DFT results

compound; space group; functional; site moments (Cr) [μB]
rhombohedral Mn₄CrSe₈; R3̄m; r²SCAN; 3.23